crystal	system	functional	remark	result
initially bare Al(111), after adsorbing 1.2 O per nm²	0.83 nm² cell	r²SCAN+rVV10	from a provisional projection	pre-modification mean ICOHP of the Al-Al back bonds that survive, at surface Al that becomes bonded to 1 added O -1.97 eV; ICOHP_avg,after of retained Al–Al back bonds for surface Al coordinated by 1 added O -1.69 eV
α-cristobalite SiO2(101) with 4.9 Q³ silanols/nm²	C atom (in a molecule with no bond to the surface; bonded to O and 2 C; one of 2 alike) of intact adsorbed hexafluoroacetylacetone (enol), areal coverage of 0.61 per square nanometer	r²SCAN+rVV10	-	interatomic distance between bonded C and O atoms 1.31 Å; min. C-C bond distance 1.36 Å; length of the longest carbon–carbon bond 1.52 Å; height above the topmost non-hydrogen atom of the adsorbate-free surface 1.9 Å